Formula & Symmetry & Case & Method & Remark & Result \\
\hline
gas-phase reaction Ga(SMe)3 → Ga(SMe)2 + SMe & - & - & CCSD(T)//PBE0-D3(BJ) & not checked against measurements & bond dissociation enthalpy at 298 K 330.2 kJ/mol \\
the gas-phase reaction Ir(MeCp)(chd) + NH3 → Ir(NH2)(chd) + MeCpH & - & chd: 1,3-cyclohexadiene & transition-state theory on ωB97M-V//PBE0-D3(BJ) & not checked against measurements; the saddle lies below the separated products; the barrier from the reactants' complex may be much higher & log10 of the rate per molecule in s⁻¹ under 100 Pa of the co-reactant (200 °C) -17.6; log10 of the rate per molecule in s⁻¹ under 100 Pa of the co-reactant (300 °C) -14.2; log10 of the rate per molecule in s⁻¹ under 100 Pa of the co-reactant (400 °C) -11.8 \\
amorphous SiO2 & - & reaction Si-O + NH3 → Si-NH2 + H-O of one molecule with one Si-O bond, at one 1.63 Å bond picked as typical, with the attacked Si bonded to 4 O, and the leaving O to 2 Si at an angle of 126° to the bond & r2SCAN on r2SCAN+rVV10 geometries & not checked against measurements; a learned potential made the glass; other bonds change too & energy of the molecule beside the bond before it reacts (relative to the free gas and the empty glass) -0.08 eV \\
monoclinic HfO2 & P21/c & N on O's site next to N on O's site, charge +1, spin 1/2, on the O site with 3 Hf at a mean 2.08 Å and the O site with 3 Hf at a mean 2.08 Å, about C1 symmetry, nucleus: N with 1 N at 1.36 Å and 3 Hf at 2.19 to 2.20 Å, part of the defect, 1.36 Å from the atom with the most spin & r2SCAN on HSE06 geometries & the sign means little, as η is near 1 & quadrupole coupling eQVzz/h of ¹⁴N 3.74 MHz \\
a-GaZnO (Ga:Zn = 5:1) & - & Ga atom (bonded to 4 O; 3.83 Å from the defect) at an O vacancy (charge 0; the missing O was bonded to 3 Ga; nearest metals Ga at 1.6 Å, Ga at 1.6 Å, Ga at 2.3 Å, Ga at 3.3 Å and Ga at 3.7 Å) & LAK on r2SCAN geometries & such values missed their lab check; a learned potential made the glass & quadrupole coupling C_Q of ⁷¹Ga -15.4 MHz \\
a free-standing (001) film of 6 cation layers cut from monoclinic (P21/c) Hf0.5Zr0.5O2 & - & Hf and Zr in alternate planes, with 2 × (O replaced by NH) on each face per 27 Å² cell & HSE06 on r2SCAN+rVV10 geometries & not checked against measurements & surface energy (mean of both faces, relative to the crystal and free NH3 and H2O at 0 K) 2.7 J/m²; energy relative to the bulk monoclinic (P21/c) phase and free NH3 and H2O at 0 K 745.0 meV per cation; energy of the crystal that it was cut from relative to the bulk monoclinic (P21/c) phase 0.1 meV per cation; energy change from the bare film (per O replaced by NH, taking up NH3 and giving off H2O, negative if favorable) 0.955 eV \\
AlH2(Me-amd) on Al/Ir-terminated IrAl(110) & - & Me-amd: N,N'-dimethylacetamidinate & rev-vdW-DF2 & a bond is so stretched that an adsorbate may be little more than its pieces & C-C bond length within the adsorbate 1.49 Å \\
clean TiN(100) vs. a-Al2O3 with 7.2 OH/nm² & - & initial uptake of MoO2Cl2 after the inhibitor butyltrihydroxysilane (100 Pa; a full layer wherever it stays), at 10 Pa precursor & transition-state theory on rev-vdW-DF2//r2SCAN+rVV10 (no better than guessing on published processes) & this method missed its lab check on sticking probabilities; first steps on ideal surfaces, not a film's selectivity; one patch of a glass that a learned potential made; the limits are for a further step that takes 1 s or no time; the slab has a lower form; this approach missed its lab check on selectivity; uptake on Al2O3 may be too high; uptake on TiN(100) is rough & lower limit of log10 of the uptake rate on TiN(100) over that on Al2O3 (250 °C) -34.5; upper limit of log10 of the uptake rate on TiN(100) over that on Al2O3 (250 °C) -22.1 \\